| Compound | Space group | Case | Functional | Remark | Result |
|---|---|---|---|---|---|
| 4H-silicon carbide | P63mc | manganese atom occupying a silicon lattice site, 4H polytype, charge +1, spin 1, on the hexagonal site of Si, about C3v symmetry, nucleus: Mn with 4 C at 1.91 to 1.92 Å, part of the defect and with the most spin | HSE06 | may be spin-contaminated | net spin on the atom (in its Voronoi cell) 2.759 electrons; net s spin on the atom (in its PAW sphere) 0.023 electrons; net p spin on the atom (in its PAW sphere) -0.040 electrons; net d spin on the atom (in its PAW sphere) 2.710 electrons |
| gas-phase dissociation IrCp(OH2) → IrCp + H2O | - | - | B2GP-PLYP-D3(BJ)//ωB97X-D3(BJ) | not checked against measurements; a ground state's spin is unsure | bond dissociation energy at 0 K 0.91 eV |
| CuAl | C2/m | magnesium atom occupying an aluminum lattice site, 2d Wyckoff site of Al, cell setting with β = 125° | RPBE | not checked against measurements | formation energy relative to that of Mg's most stable site (extreme Cu-rich limit, where a native defect costs no energy) 0.20 eV; formation energy relative to that of Mg's most stable site (extreme Al-rich limit, where a native defect costs no energy) 0.20 eV; formation energy relative to that of Mg's most stable site (chemical potentials midway between their two extremes) 0.20 eV |
| non-crystalline In-Zn oxide of metal composition In:Zn = 1:3 | - | O atom (bonded to 1 In and 3 Zn; to 1 In and 4 Zn without the defect; 3.80 Å from the defect) at an O vacancy holding one H (charge -1; as H on metal; the missing O was bonded to 1 In and 3 Zn; nearest metals In at 1.4 Å, Zn at 1.8 Å, Zn at 2.1 Å, Zn at 2.7 Å and Zn at 3.3 Å) | HSE06 on r2SCAN geometries | such values missed their lab check; a learned potential made the glass; it may ionize in a larger cell; metals trap two of the electrons, and in HSE06 such forms are almost never as stable as charge +1 | quadrupole coupling C_Q of ¹⁷O 2.44 MHz |
| SiH3Cl adsorbed on Si-terminated NiSi2(111) | - | - | r2SCAN+rVV10//rev-vdW-DF2 | the same calculation in rev-vdW-DF2 missed its lab check | adsorption energy (negative if bound) -0.30 eV; formation energy (against SiH4(g), HCl(g) and H2(g)) -1.09 eV |
| amorphous In-Ga-Zn oxide (In:Ga:Zn = 1:1:2) | - | Ga atom (bonded to 4 O at 1.81 to 1.85 Å), defect-free, quenched sample 4 | r2SCAN | such values missed their lab check; a learned potential made the glass | quadrupole coupling C_Q of ⁷¹Ga -13.9 MHz; field-gradient asymmetry η 0.58 |
| monocation [NiBr(H2O)5]⁺ in water solution | - | spin-1 octahedral complex | ωB97M-V/SMD//B3LYP-D4 with no outer waters | - | HOMO energy -9.359 eV; LUMO energy (may be a diffuse state) 0.457 eV; continuum solvation energy -349.6 kJ/mol; dipole moment (about the center of mass) 12.48 D |
| a 2-atom Cu cluster on Ru(0001), with a quarter layer of O in hcp hollows (2×2) | - | lowest form found, unreacted with the surface | PBEsol | the same calculation in r2SCAN+rVV10 missed its lab check | binding energy per atom against isolated adatoms (positive if bound) 0.13 eV; energy to detach one atom as an isolated adatom 0.27 eV; energy per atom relative to the bulk metal 0.79 eV; binding energy per atom against free atoms (positive if bound) 3.29 eV |
| reaction Ti(N(CH3)2)2(NH3)Cl2* → Ti(N(CH3)2)2Cl2* + NH3* on N/Ti-terminated TiN(100) | - | - | harmonic transition-state theory on RPBE//rev-vdW-DF2 | - | log10 of the forward rate constant in s⁻¹ (200 °C) 3.3; log10 of the forward rate constant in s⁻¹ (300 °C) 5.1; log10 of the forward rate constant in s⁻¹ (400 °C) 6.4; log10 of the backward rate constant in s⁻¹ (300 °C, per site at unit coverages) 5.9 |
| gas-phase ion-pair formation e⁻ + CoCl2(NHMe2) → CoCl2⁻ + HNMe2⁺ + e⁻ | - | - | PBE0-D3(BJ)//ωB97X-D3(BJ) | not checked against measurements | thermochemical threshold energy at 0 K 6.94 eV |
| In-for-Mo substitution in a freestanding 2H-phase MoS2 monolayer | - | - | r2SCAN+rVV10 | a lower bound, as the guest's own compounds aren't counted; not checked against measurements | formation energy when neutral (Mo-rich, with In from solid In) 5.13 eV; formation energy when neutral (S-rich, with In from solid In) 2.36 eV |
| Al at the coincidence interface of Cu(111) with β-Si3N4(0001) | - | substituting on the most open Cu site, one solute atom per 0.50 nm², matched at 9:1 surface cells, rotated by 0°, Si3N4 strained by -0.3% and -0.3% | r2SCAN | not checked against measurements; an idealized interface, with no sites tried inside the Si3N4 | segregation energy from a substitutional site in bulk Cu (negative if bound) 0.03 eV |
| the gas-phase dissociative ionization e⁻ + n-C4H10 → CH3CHCH2CH3⁺ + H + 2 e⁻ | - | parent molecule: butane | B2GP-PLYP-D3(BJ)//ωB97X-D3(BJ) | this method's mean absolute error is over its lab check's limit | thermochemical threshold energy at 0 K 11.24 eV |
| monoclinic ZrO2(-111), hydroxylated (4.5 bridging OH per nm²) | - | reaction [C6H5N]H* + Hf(NMe2)4 → [C6H5N]Hf(NMe2)3* + HNMe2 (Hf(NMe2)4 = tetrakis(dimethylamido)hafnium) at a full inhibitor layer of aniline (bound by aniline + OH* → C6H6N* + H2O; 2.3 per nm²), less one molecule per cell,, slab cell with a surface area of 1.33 nm² | rev-vdW-DF2//r2SCAN+rVV10 | not checked against measurements; the top may be a constrained point on the way into the layer | transition-state energy (relative to the separated reactants) -0.66 eV |
| 2-atom nickel cluster on the (111) surface of copper | - | lowest-energy geometry found, no chemical reaction with the support | r2SCAN+rVV10 | this method missed its lab check | binding energy per atom against isolated adatoms (positive if bound) 0.23 eV; energy to detach one atom as an isolated adatom 0.46 eV; energy per atom relative to the bulk metal 1.48 eV; binding energy per atom against free atoms (positive if bound) 3.36 eV |
| Co (cobalt) | Fm-3m | isolated [111] wire in vacuum, 0.56 nm in diameter,, 14 atoms per unit cell, T = 300 K, transport along the wire axis | RPBE on rescaled PBEsol geometries | not checked against measurements; a lower magnetic state may have been missed; very sensitive to the Fermi level | ballistic conductance 2.22 G₀; ballistic conductance per cross-sectional area 0.676 ×10¹⁵ S/m²; ratio to the bulk's ballistic conductance per area 0.434; ratio to the bulk's conductivity (at the same constant relaxation time) 0.383; share of the ballistic conductance in the majority spin channel 53 % |